Calculated properties

## TaF5 + SiCl3 → TaF4 + SiCl3F (abstraction, gas phase)
ωB97M-V//ωB97X-D3(BJ) results
remark: this method missed its lab check on activation energies; a lower saddle may exist; strong spin-orbit coupling is left out
activation enthalpy at 298 K relative to the separated reactants on the doublet surface: 11.8 kJ/mol

## 4H-SiC, defect pair of an interstitial F atom and a Si vacancy defect, 4H polytype, charge -2, spin 1/2, on the quasi-cubic site of Si, about Cs symmetry, nucleus: Si with 4 C at 1.86 to 1.89 Å, 4.55 Å from the atom with the most spin, mean of 2 alike
r²SCAN on HSE06 geometries results
net unpaired spin inside the atomic Voronoi polyhedron: 0.007 electrons

## amorphous oxide with a metal composition of In:Ga:Zn = 1:4:1, Ga atom (bonded to 4 O; 3.15 Å from the defect) at interstitial H (charge -1; as H on metal; nearest metals Ga at 1.6 Å, Ga at 2.9 Å, Ga at 3.1 Å, In at 3.2 Å and In at 3.2 Å)
HSE06 on r²SCAN geometries results
remark: such values missed their lab check; a learned potential made the glass; usually not the lowest form at this charge; includes a lasting rearrangement of the glass
⁷¹Ga NMR quadrupolar coupling parameter C_Q: 11.4 MHz

## H at an interstitial site in amorphous In-Ga-Zn oxide (In:Ga:Zn = 2:3:1 at. ratio), 174-atom supercell, sample 5, EF at the CBM, referenced to ½H2
r2SCAN meta-GGA results
remark: a learned potential made the glass; the activation energy is too high, to judge by measurements
E_f + Em (lowest formation energy, long-range migration barrier), q = +1: 0.30 eV